We ran CHGNet 0.3.0 (machine-learned potential) on Ti₈Ta₂Al₄C₅Cl (Cm) (far pair) and found that its defect–defect interaction energy (negative if attractive) is -0.487 eV.
We ran DFT-HSE06 on a (0001)-oriented Ag₃Sn surface (P6₃/mmc) (9.5 Å film) and found that its density of states within about 0.2 eV of the Fermi energy is 0.219 states/eV per atom.
When the (001) surface of HfTiGe (I4/mmm) (7.4 Å film) is calculated with DFT-r2SCAN, the density of states within about 0.2 eV of the Fermi energy is 1.016 states/eV per atom.
When a (112̄0)-oriented CsLuTe₂ surface (R3̄m) (8.8 Å film) is calculated with r2SCAN+SOC (remark: doubtful: it includes the strain energy of another functional's geometry), the surface energy γ is 0.4 J m-2.
When a neutral Zn vacancy (site 5 of 6) in MgZn6O7 (R3m) (42-atom cell, from the pure elements) is calculated with r2SCAN+D3(BJ) (remark: doubtful: it includes the strain energy of another functional's geometry), the E_form is 6.2 eV.
When Ti₃Ni₃GeSi₂ (P6̄2m) is calculated with DFT-r2SCAN, the lattice parameter a is 6.092 angstrom, the c-axis length is 3.705 angstrom, the D_calc is 6.253 g/cm³, the average nearest-neighbor distance ⟨d_NN⟩ is 2.413 angstrom and the minimum nearest-neighbour distance is 2.306 angstrom.
When a (100)-oriented MgNiSi surface (P4/nmm) (5.8 Å film) is calculated with r2SCAN+rVV10, the surface energy γ is 1.5 J m-2.
When a substitutional Sn impurity at the As site (Sn_As) in K₂CaMgAs₂ (P4̄m2) (1 in 8) is calculated with r2SCAN+rVV10, the total spin magnetic moment of the cell is 1 Bohr magnetons and the largest single-site spin moment (m_max) is 0.371 Bohr magnetons.
We ran MACE-MPA-0 (machine-learned potential) on Hf₂Rh₂Au (P4/mbm) and found that its K_0 is 147 GPa.
We ran DFT-PBEsol on a substitutional Sn impurity at the Ga site (Sn_Ga) in Sc₂GaAl₂N₅ (R3̄m) (1 in 4) and found that its substitutional energy is 1.9 eV.
We ran DFT-HSE06 on the (010) surface of Sr3RuC4 (C2/m) (7.5 Å film) and found that its calculated electronic band gap is 0.0 eV.
When a (010) thin film of CaAuZn₂ (about 10 Å thick (on the ordered crystal's own axes), with Li for the outermost Ca) is calculated with DFT-HSE06, the work function is 3.6 eV.
When Bi substituting for Sn in RbCrSnSe4 (Pm) (1 in 4) is calculated with DFT-PBEsol, the total spin magnetic moment of the cell is 11 Bohr magnetons and the largest single-site spin moment (m_max) is 2.759 Bohr magnetons.
We ran DFT-r2SCAN on a substitutional Ga impurity at the Hg site (Ga_Hg) in NiHgF₆ (R3̄) (1 in 4) and found that its total spin magnetic moment of the cell is 1 Bohr magnetons and its largest single-site spin moment (m_max) is 0.402 Bohr magnetons.
We ran DFT-HSE06 on Cd substituting for Li (13-fold site) in Li2Sb (P31c) (1 in 36) and found that its calculated ε(lowest unoccupied) − ε(highest occupied) is 0.000 eV.
We ran DFT-r2SCAN on the (11-20) surface of layered LiRhO2 (R-3m) (4.6 Å film) and found that its surface energy γ is 2.4 J m-2.